Calculated properties

| crystal | symmetry | functional | result | experimental value |
|---|---|---|---|---|
| V2O3 | Ibca | r2SCAN+U | modulus of rigidity 86 GPa; modulus of elasticity 228 GPa | V2O3 (α-Al2O3 type (trigonal), R-3c): shear modulus = 80.18 GPa (single crystal, 273 K, Hill average, ultrasonic pulse) |
| Mn2PtAl | I4/mmm | DFT (r2SCAN) | magnetic moment per atom 0.00 Bohr magnetons per atom | - |
| CrZrSe3F | P-1 | r2SCAN+rVV10 | crystal density 5.25 g/cm3; decomposition energy (negative if stable) 48 meV per atom; cohesive energy of the solid 4.86 eV/atom; total DOS at the Fermi energy 0.06 per eV per atom | - |
| Sr3BiMnFeSb2O12 (010) | Cc | DFT (r2SCAN) | surface energy γ 1.27 J/m^2 | - |